First-principles data

compound; system; theory; remark; net atoms-in-molecules (AIM) charge of the adsorbate [e]; work function change upon adsorption, ΔΦ [eV]; largest harmonic frequency of the adsorbed species [1/cm]
H(ads) on Ir(211) carrying 1.6 preadsorbed hfac ligands per square nanometre; 1.82 nm² cell, hfac: hexafluoroacetylacetonate; rev-vdW-DF2; -; -0.15; 0.01; 1391
CHOH on CH2CHCHCH2-precovered Mo(110) (1.8 CH2CHCHCH2/nm²); supercell area of 1.12 nm²; rev-vdW-DF2; the layer has a lower arrangement that the search missed; -0.76; 0.09; 3556